Calculated properties

compound, system, theory, remark, bond dissociation enthalpy at 298 K [kJ/mol]
the gas-phase reaction Fe(C6H6)(chd) → Fe(chd) + C6H6, "chd: 1,3-cyclohexadiene", r2SCAN-D4//PBE0-D3(BJ), not checked against measurements, 261.9
gas-phase reaction TaCl4(OMe) → TaCl4 + OMe, -, ωB97M(2)//PBE0-D3(BJ), not checked against measurements, 396.1